Computed values

butanal adsorbed on Si0.5Ge0.5(100)-(2×1), with one H on each dimer atom, coverage 0.82 per nm², reacted: C4H9O (with H from the surface, on Si)
functional: RPBE-D3//r2SCAN+rVV10
remark: not checked against measurements; one random arrangement of the alloy; other products may be lower
reactive adsorption energy relative to the gas-phase molecule (negative = exothermic): -1.63 eV

polar orthorhombic (Pca21) HfO2 with Ca on 3.12% of the cation sites and compensating vacancies on 1.56% of the O sites, (111) film at 0% biaxial strain, one quasi-random Hf31CaO63 cell, uniform polarization reversal with the polar and spacer layers swapping roles
functional: DFT-PBEsol
remark: not checked against measurements; another path to the same state is lower
activation barrier for ferroelectric switching: 84.2 meV per formula unit

α-cristobalite SiO2(101) with 2.4 OSiMe3 and 2.4 OH per nm², recoil ejection of CH3 from the surface, entire CH3 fragment knocked perpendicularly away from the surface, initially held by 1 C–Si bond with its C atom 1.00 Å lower than the highest atom, lateral cell area 1.63 nm², 0 K
functional: r2SCAN molecular dynamics
remark: not checked against measurements
estimated residual outward kinetic energy of CH3 after escape, for a recoil energy of 5.055 eV: 0.17 eV
estimated residual outward kinetic energy of CH3 after escape, for a recoil energy of 6.265 eV: 1.56 eV

tetragonal SrIrGe3 (space group I4mm), geometry optimized at the r²SCAN level
functional: hybrid DFT (HSE06)
⟨v_F⟩: 7.62 ×10⁵ m/s

gas-phase ion-pair formation e⁻ + YCl2(OMe) → YCl2⁺ + OCH3⁻ + e⁻
functional: B2GP-PLYP-D3(BJ)//ωB97X-D3(BJ)
remark: not checked against measurements
thermodynamic energy threshold E_thr at 0 K: 10.17 eV

surface reaction BH2Cl_ads → BH2_ads + Cl_ads on single-crystal Rh(211)
functional: harmonic transition-state theory on optB88-vdW//rev-vdW-DF2
remark: the same calculation in rev-vdW-DF2 missed its lab check on barriers
log10 of the forward rate constant in s⁻¹ at 200 °C: 10.6
log10 of the forward rate constant in s⁻¹ at 300 °C: 11.0
log10 of the forward rate constant in s⁻¹ at 400 °C: 11.3
log10 k_b (s⁻¹ per site, unit coverages) at 300 °C: 4.0
log10 of the reactive sticking coefficient at 300 °C: 0.0

amorphous In-Ga-Zn oxide (In:Ga:Zn = 3:2:1), O atom (bonded to 2 In and 1 Ga at 1.82 to 2.12 Å) (the higher in coupling of 2 such), defect-free, quenched sample 1
functional: LAK on r2SCAN geometries
remark: such values missed their lab check; a learned potential made the glass
¹⁷O quadrupole coupling constant (C_Q): 5.14 MHz

HCl adsorbed on hydroxylated monoclinic HfO2(-111), with 2.3 terminal OH, 2.3 bridging OH and 2.3 H2O per nm², coverage 0.76 per nm², intact
functional: HSE06-D3//r2SCAN+rVV10
remark: not checked against measurements; at best metastable, as a reacted form is lower in r2SCAN+rVV10
electronic adsorption energy ΔE_ads, exothermic negative: -0.45 eV

MoSi2 (space group I4/mmm), (101) surface, C11b structure, 17.8 Å slab, relaxed in the 1×1 cell, cut between atomic planes 0.98 Å apart, with Si outermost on both sides, for the Si atom 1.79 Å below the outermost atom
functional: DFT (r2SCAN)
out-of-plane displacement Δz from the bulk site (positive outward): 0.02 Å
lateral displacement relative to the bulk-terminated position: 0.03 Å
Bader charge: -0.09 e
nearest-neighbor Si-Si distance: 2.503 Å

H at an interstitial site in amorphous Ga-Zn oxide (Ga:Zn = 1:1 at. ratio), averaged over samples
functional: HSE06 (relaxed in HSE06)
remark: a learned potential made the glass; the activation energy is too high, to judge by measurements
percolation barrier for migration, referenced to the deepest site, charge +1: 1.30 eV

amorphous oxide with a metal composition of In:Ga:Zn = 4:1:1, In atom (bonded to 5 O; 2.77 Å from the defect) at an O vacancy (charge +2; the missing O was bonded to 3 In and 1 Zn; nearest metals Zn at 2.1 Å, In at 2.4 Å, In at 2.7 Å, In at 2.8 Å and Ga at 3.2 Å)
functional: HSE06 on r2SCAN geometries
remark: such values missed their lab check, which had only other elements; a learned potential made the glass; includes a lasting rearrangement of the glass
¹¹⁵In quadrupole coupling C_Q (eQV_zz/h): 258 MHz

gas-phase ion-pair dissociation e⁻ + HfCl2 → HfCl⁺ + Cl⁻ + e⁻
functional: CCSD(T)//ωB97X-D3(BJ)
remark: not checked against measurements; spin-contaminated
thermodynamic energy threshold E_thr at 0 K: 8.71 eV